Computed values

reaction of HF with Hf(OH)3(NHHfF3) in water to give HfF4 and Hf(OH)3(NH2), undissociated solutes at 1 mol L⁻¹ in pure water, no explicit solvent molecules
functional: LC-ωPBE-D3(BJ)/SMD//B3LYP-D4
remark: checked against only a few measurements; the continuum hydrates HF too weakly
G(products) − G(reactants) at 25 °C: -103.4 kJ/mol

the aqueous reaction HF + Al(OH)2(NHAlCl2(H2O))(H2O) → Al(OH)2(NH2)(H2O) + AlFCl2(H2O), undissociated molecules at 1 mol/L in pure water, no explicit solvent
functional: r2SCAN-D4/SMD//B3LYP-D4
remark: checked against only a few measurements; the continuum hydrates HF too weakly
G(products) − G(reactants) at 25 °C: -78.7 kJ/mol

reaction of H2O with Ge(OH)(GeH3)2(OGeH3) in water to give GeH3(OH) and Ge(OH)2(GeH3)2, undissociated solutes at 1 mol L⁻¹ in pure water, no explicit solvent molecules
functional: ωB97M-V/SMD//B3LYP-D4
remark: checked against only a few measurements
G(products) − G(reactants) at 25 °C: -5.1 kJ/mol
electronic energy of reaction: 11.5 kJ/mol

reaction of S(O)2(OH)(OOH) with SiH(OH)2(SiH3) in water to give H2SO4 and Si(OH)3(SiH3), undissociated solutes at 1 mol L⁻¹ in pure water, no explicit solvent molecules
functional: LC-ωPBE-D3(BJ)/SMD//B3LYP-D4
remark: checked against only a few measurements
G(products) − G(reactants) at 25 °C: -474.5 kJ/mol

aqueous reaction NH2OH + H16Si10 (SMILES [SiH2]1[SiH]2[SiH2][SiH]3[SiH2][SiH]1[SiH2][SiH]([SiH2]2)[SiH2]3) → H19NOSi10 (SMILES NO[SiH2][SiH]1[SiH2][SiH]2[SiH2][SiH2][SiH2][SiH]([SiH2]1)[SiH2]2), undissociated solutes at 1 mol L⁻¹ in pure water, no explicit solvent molecules
functional: LC-ωPBE-D3(BJ)/SMD//B3LYP-D4
remark: checked against only a few measurements
G(products) − G(reactants) at 25 °C: -4.9 kJ/mol

reaction of NH2OH with GeH(GeH3)3 in water to give Ge(GeH3)3(ONH2) and H2, undissociated solutes at 1 mol L⁻¹ in pure water, no explicit solvent molecules
functional: ωB97M-V/SMD//B3LYP-D4
remark: checked against only a few measurements
G(products) − G(reactants) at 25 °C: 13.7 kJ/mol
electronic energy of reaction: 16.4 kJ/mol

the aqueous reaction HF + Si(OH)3(Si(SiH3)3) → SiF(OH)3 + SiH(SiH3)3, undissociated molecules at 1 mol/L in pure water, no explicit solvent
functional: PBE0-D3(BJ)/SMD//B3LYP-D4
remark: checked against only a few measurements; the continuum hydrates HF too weakly
G(products) − G(reactants) at 25 °C: -126.3 kJ/mol

reaction of SiH2F(SiH3) with HOCl in water to give HCl and SiH2F(OSiH3), undissociated solutes at 1 mol L⁻¹ in pure water, no explicit solvent molecules
functional: PBE0-D3(BJ)/SMD//B3LYP-D4
remark: checked against only a few measurements
G(products) − G(reactants) at 25 °C: -425.8 kJ/mol

aqueous reaction H10F2N4Si4 (SMILES F[Si]1(F)N[SiH2]N[SiH2]N[SiH2]N1) + H2O → SiF2(OH)(NHSiH2NHSiH2NHSiH2NH2), undissociated solutes at 1 mol L⁻¹ in pure water, no explicit solvent molecules
functional: DLPNO-CCSD(T)/CBS//B3LYP-D4 plus ωB97M-V/SMD solvation
remark: checked against only a few measurements
G(products) − G(reactants) at 25 °C: -15.2 kJ/mol

the aqueous reaction CH3C(O)OOH + Si(OH)3(SiH2CH3) → CH3COOH + Si(OH)3(OSiH2CH3), undissociated molecules at 1 mol/L in pure water, no explicit solvent
functional: PBE0-D3(BJ)/SMD//B3LYP-D4
remark: checked against only a few measurements
G(products) − G(reactants) at 25 °C: -534.7 kJ/mol

the aqueous reaction HOCl + Si(OH)3(GeH3) → HCl + Si(OH)3(OGeH3), undissociated molecules at 1 mol/L in pure water, no explicit solvent
functional: PBE0-D3(BJ)/SMD//B3LYP-D4
remark: checked against only a few measurements
G(products) − G(reactants) at 25 °C: -365.3 kJ/mol

the aqueous reaction HCl + Cd(OH)(SeH)(H2O)2 → CdCl(OH)(H2O)2 + SeH2, undissociated molecules at 1 mol/L in pure water, no explicit solvent
functional: PBE0-D3(BJ)/SMD//B3LYP-D4
remark: checked against only a few measurements
G(products) − G(reactants) at 25 °C: -23.4 kJ/mol

aqueous H2O + Si(OH)3(Si(GeH3)3) reaction that gives Si(OH)4 + SiH(GeH3)3, undissociated solutes at 1 mol L⁻¹ in pure water, no explicit solvent molecules
functional: DLPNO-CCSD(T)/CBS//B3LYP-D4 plus ωB97M-V/SMD solvation
remark: checked against only a few measurements
G(products) − G(reactants) at 25 °C: -112.6 kJ/mol

the aqueous reaction HF + Hf(OH)3(OHfF2(OH)) → HfF3(OH) + Hf(OH)4, undissociated molecules at 1 mol/L in pure water, no explicit solvent
functional: ωB97M-V/C-PCM//B3LYP-D4
remark: checked against only a few measurements
G(products) − G(reactants) at 25 °C: -39.4 kJ/mol

reaction of CH3C(O)OOH with Si(NH2)3(SiH3) in water to give CH3COOH and Si(NH2)3(OSiH3), undissociated solutes at 1 mol L⁻¹ in pure water, no explicit solvent molecules
functional: ωB97M-V/C-PCM//B3LYP-D4
remark: checked against only a few measurements
G(products) − G(reactants) at 25 °C: -550.3 kJ/mol

HCl + In(OH)2(NHInF2(H2O))(H2O) → In(OH)2(NH2)(H2O) + InF2Cl(H2O) in aqueous solution, undissociated solutes at 1 mol L⁻¹ in pure water, no explicit solvent molecules
functional: DLPNO-CCSD(T)/CBS//B3LYP-D4 plus ωB97M-V/SMD solvation
remark: checked against only a few measurements
G(products) − G(reactants) at 25 °C: -70.6 kJ/mol